DFT results

Lu-doped wurtzite Al0.83Sc0.17N with Lu on 4.17% of cation sites, stress-free, one quasi-random Al38Sc8Lu2N48 cell, lowest unconstrained path found for polarization reversal in 48 formula units; r2SCAN+rVV10; cell volume per cation at the saddle point 22.65 Å^3; ratio of lattice constants c/a at the transition state 1.565; computed bandgap energy (at the transition state) 3.59 eV
cubic Al (aluminum) [No. 225], cleavage through a sheet of Be on Al sites in the (111) plane, 3.63 Be per nm² or 1 per 4 primitive cells of the plane, neutral cell, cut between atomic planes 2.30 Å apart; PBEsol on rescaled r2SCAN geometries (remark: not checked against measurements); relaxed work of separation W_sep (both surfaces combined) 2.05 J/m2
aqueous-phase reaction between HF and Si(OH)3(SiH2OH) forming SiH3(OH) and SiF(OH)3, undissociated molecules at 1 mol/L in pure water, no explicit solvent; r2SCAN-D4/SMD//B3LYP-D4 (remark: checked against only a few measurements; the continuum hydrates HF too weakly); change in Gibbs energy on reaction at 25 °C -170.6 kJ/mol
regular Si-O bond near the interface of HfO2/SiO2 on Si(001), 1.7 Å into the amorphous SiO2 from interface 1, the upper (001) face of Si against SiO2, total charge 0, reaction: among the atoms of Si-O + H2, a step that breaks Hf-H and H-H and forms O-H and Si-H; RPBE (remark: one path at one site in one model; not checked against measurements); IS energy referenced to the separated reactants, neutral site and gas-phase H2 0.00 eV; energy of the reaction-path end point relative to the neutral site and H2 at infinite separation 2.00 eV
amorphous Al2O3 with 7.2 OH per nm², reaction O-H* + HfCp2Me2 → O-Hf(C5H5)Me2* + CpH (HfCp2Me2 = bis(cyclopentadienyl)dimethylhafnium), 1.11 nm² cell, gas at 10 Pa; transition-state theory on rev-vdW-DF2//r2SCAN+rVV10 (remark: this method missed its lab check on sticking probabilities; a lower path may exist; includes a surface proton's move; one patch of a glass that a learned potential made; the slab has a lower form; with estimated vibrations); log10 of the net turnover frequency in s⁻¹ at 150 °C, neglecting competing reactions -2.3; log10 of the net turnover frequency in s⁻¹ at 250 °C, neglecting competing reactions -2.4; log10 of the net turnover frequency in s⁻¹ at 350 °C, neglecting competing reactions -2.5; log10 of the net turnover frequency in s⁻¹ at 450 °C, neglecting competing reactions -2.5
Al on W's site in free-standing monolayer 2H-WSe2; HSE06 hybrid DFT (remark: such sites, shapes and spins missed their lab check); distance from Al to the nearest Se atom, charge state q = +1 2.51 Å; atomic charge of Al by Bader partitioning, total charge +1 2.23 e; distance from Al to the nearest Se atom, charge state q = 0 2.54 Å; atomic charge of Al by Bader partitioning, total charge 0 2.25 e; distance from Al to the nearest Se atom, charge state q = -1 2.50 Å; atomic charge of Al by Bader partitioning, total charge -1 2.26 e
β-Si3N4 [P63/m], Pt on Si's site, net spin 0 μB at charge 0 and 1 μB at charge -1; DD-r2SCAN + one-dimensional multiphonon theory with HSE06 coupling (remark: a lower electronic state was found; other routes probably dominate; depends on where the coupling is taken; such values missed their lab check badly, and real capture can be far faster); direct multiphonon-emission cross section for valence-band hole capture at 300 K, q = -1 9.5e-20 cm²
gas-phase reaction AlCl2(NHEt) → AlHCl2 + HN=CHMe; transition-state theory on r2SCAN-D4//PBE0-D3(BJ) (remark: not checked against measurements; the saddle lies below the separated products); log10 k∞ (s⁻¹) at 200 °C -2.0; log10 k∞ (s⁻¹) at 300 °C 1.0; log10 k∞ (s⁻¹) at 400 °C 2.8
bond scission of adsorbed CH2CHCHC that gives CHCHCHC* and H* on tungsten (110); r2SCAN+rVV10//rev-vdW-DF2 (remark: not checked against measurements); reaction energy for separately adsorbed reactants and products -0.91 eV
Si dangling bond (backed by two O and one Ge) near the interface of SiO2 on Ge(001), 1.1 Å into the amorphous SiO2 from interface 2, total charge 0, reaction: Si• + H2O → Si-OH + H; HISS (remark: one path at one site in one model; the bonds that change differ from those named; the released atom ends up bonded, not free; an end point may not be fully relaxed; more than one step, with one saddle converged; the path dips below its end; not checked against measurements); Ea,rev 0.98 eV
amorphous InGaZnO4 (cooled at 3 K/ps), O atom (bonded to 1 In, 1 Ga and 1 Zn; 3.72 Å from the defect) at an O vacancy holding two H (charge +2; as one H on metal and a hydroxyl; the missing O was bonded to 1 In, 1 Ga and 2 Zn; nearest metals Ga at 1.9 Å, Zn at 2.1 Å, Zn at 2.5 Å, In at 2.6 Å and Ga at 3.5 Å); HSE06 on r2SCAN geometries (remark: such values missed their lab check; a learned potential made the glass; includes a lasting rearrangement of the glass); ¹⁷O quadrupolar coupling constant C_Q 4.52 MHz
scission of a free (COF)2 molecule yielding two separate FCO fragments, parent molecule: oxalyl fluoride; B2GP-PLYP-D3(BJ)//ωB97X-D3(BJ) (remark: not checked against measurements); bond dissociation energy D_0 3.54 eV
reaction AlH3(N(CH3)3)* → AlH2(N(CH3)3)* + H* on Al-terminated θ-CuAl2(001) precovered with 1.1 dmap per nm², 1.83 nm² cell, dmap: 1-dimethylamino-2-propoxide; harmonic transition-state theory on RPBE//rev-vdW-DF2 (remark: the surface itself rearranges; may be too fast, as any rise to the separated fragments isn't counted); log10 of the rate constant of the forward reaction in s⁻¹ at 200 °C 7.8; log10 of the rate constant of the forward reaction in s⁻¹ at 300 °C 8.8; log10 of the rate constant of the forward reaction in s⁻¹ at 400 °C 9.5; log10 of the reactive uptake coefficient at 300 °C, excluding site blocking by the layer -2.2
gas-phase reaction Zn(N(CH3)2)(C2H5) → ZnH(C2H5) + CH3NCH2; transition-state theory on ωB97M-V//PBE0-D3(BJ) with Lindemann falloff (remark: this method missed its lab check on main-group rates); log10 of the rate coefficient in s⁻¹ at 300 °C with N2 as bath gas at 100 Pa -3.3
threefold-coordinated Ge atom with three Ge neighbors close to the interface of Ge(001) with nitrided GeO2, 0.9 Å into the Ge from interface 1; r2SCAN meta-GGA (remark: one site in one model; one charge is only metastable; the same calculation in HSE06 failed its lab check on Si and SiC); thermodynamic transition level ε(0/-1) relative to the Ge valence band maximum -0.18 eV
a-InGaZnO (In:Ga:Zn = 2:3:1), 12 Zn atoms, defect-free, quenched sample 1; r2SCAN meta-GGA (remark: such values missed their lab check; a learned potential made the glass); site-averaged absolute value of C_Q for ⁶⁷Zn (all Zn sites) 21.5 MHz; average absolute nuclear quadrupole coupling constant (C_Q) of ⁶⁷Zn for the 5 sites with 4-fold oxygen coordination 25.4 MHz; average absolute nuclear quadrupole coupling constant (C_Q) of ⁶⁷Zn for the 6 sites with 5-fold oxygen coordination 18.2 MHz